DFT results

Within ωB97M-V//ωB97X-D3(BJ), the gas-phase dissociation [(GaI3)2]⁻ (rearranged) → GaI3⁻ + GaI3 (remark: not checked against measurements) is found to have a reaction energy for dissociation at 0 K of 1.29 eV.
Within CCSD(T)//PBE0-D3(BJ), the gas-phase reaction BMe2(SiCl3) → BMe2 + SiCl3 (remark: not checked against measurements) is found to have a ΔH_diss(298 K) of the bond of 373.8 kJ mol⁻¹.
Within PBEsol, AuCu3-type MgPd3 is found to have a lattice constant a of 3.906 Å.
Within ωB97X-D3(BJ), gaseous HfH2Cl (name: chlorodihydridohafnium) is found to have a hafnium–hydrogen distance (centre to ligand) of 1.879 Å, a Hf–Cl interatomic distance of 2.335 Å, a Cl–Hf–H valence angle of 121 ° and a H–Hf–H angle of 118 °.
SiCl4 on the clean SrO-terminated tetragonal SrTiO3(001) surface (molecular adsorption, coverage 0.83 nm⁻²) was studied in HSE06-D3//r²SCAN+rVV10 (remark: not checked against measurements; the real surface's reconstruction is left out; a bond of the surface opens), where its energy of adsorption, negative when adsorption is favorable equals -3.73 eV.
PHBr → PBr + H (gas phase) was studied in B2GP-PLYP-D3(BJ)//ωB97X-D3(BJ) (remark: not checked against measurements), where its ΔE_diss(0 K) equals 2.96 eV.
Within scalar-relativistic r²SCAN, an isolated system of one neutral nitrogen atom and one neutral manganese atom (lowest state found, impact parameter b = 0, vs. Ecm) (remark: not checked against measurements) is found to have a r_min at 1000 eV of 0.3529 Å and a r_min at 3000 eV of 0.2189 Å.
Within HSE06 on r²SCAN geometries, the 60° perfect dislocation in cubic GaP (F-43m) (Burgers vector 1/2⟨110⟩, line along ⟨110⟩, glide plane (111), core structure: glide set, with a 5/7 ring and a single period, dipole array with cores 19 Å apart) (remark: this method missed its lab check) is found to have a highest occupied electronic state of the two cores, referenced to the bulk valence band edge (bulk Eg = 2.23 eV) of 0.28 eV and a lowest empty electronic level of the two cores, referenced to the bulk Ev (Eg,bulk = 2.23 eV) of 1.51 eV.
The reaction Hf(OiPr)4 → Hf(OiPr)3* + OiPr* (Hf(OiPr)4 = tetraisopropoxohafnium) on OH-terminated amorphous Al2O3 (7.2 OH nm⁻²) (at a gas pressure of 10 Pa, in a 2.22 nm² simulation cell) was studied in transition-state theory on optB88-vdW//r²SCAN+rVV10 (remark: r2SCAN+rVV10 missed its lab check on sticking probabilities; a higher saddle may lie on the way; an unconfirmed saddle; includes a surface proton's move; one patch of a glass that a learned potential made; other bonds change too; the product can fall back, so it assumes a further step that takes 1 s; the saddle may be that of another motion; the slab has a lower form; with estimated vibrations), where its log10(r_net / s⁻¹) per site at 150 °C, competing reactions neglected equals 1.3, its log10(r_net / s⁻¹) per site at 250 °C, competing reactions neglected equals 1.0, its log10(r_net / s⁻¹) per site at 350 °C, competing reactions neglected equals 0.9 and its log10(r_net / s⁻¹) per site at 450 °C, competing reactions neglected equals 0.5.
Within transition-state theory on optB88-vdW//r²SCAN+rVV10, trichloro(cyclopentadienyl)hafnium adsorbed on a full inhibitor layer of acetylacetone (enol) (bound by Hacac → C5H7O2* + ½ H2; 2.7 per nm²), less one molecule per cell, on clean tungsten (110) surface (surface cell area 1.48 nm²) (remark: not checked against measurements; with estimated vibrations) is found to have an Arrhenius activation energy of molecular desorption at 250 °C of 2.05 eV, a log10[k_des,mol (s⁻¹)] at 150 °C of -5.8, a log10[k_des,mol (s⁻¹)] at 250 °C of -1.1 and a log10[k_des,mol (s⁻¹)] at 350 °C of 2.0.
An O atom (neighbours Ga at 1.85 Å (which has 4 O), Ga at 1.86 Å (3 O), Zn at 2.02 Å (4 O); 3.07 Å from the defect) at an O vacancy (charge +1; the missing O was bonded to 3 Ga; nearest metals Ga at 1.7 Å, Ga at 2.7 Å, Ga at 3.2 Å, Zn at 3.3 Å and Zn at 3.4 Å) in amorphous In-Ga-Zn oxide (In:Ga:Zn = 1:2:1) was studied in r2SCAN (remark: a learned potential made the glass; this form is never the stable one in HSE06), where its site-projected s spin magnetisation (PAW sphere) equals 0.007 electrons and its p spin population ρp inside the atom's PAW sphere equals 0.062 electrons.
gaseous CH2FCF2⁺ (singlet, cation of: 1,1,2-trifluoroethyl radical) was studied in ωB97X-D3(BJ), where its lowest Hirshfeld partial charge on any F atom equals -0.03 e, its max. Hirshfeld charge on one F atom equals 0.13 e, its Hirshfeld partial charge on the carbon bearing no hydrogen equals 0.42 e and its net Hirshfeld charge on the CH2 fragment equals 0.35 e.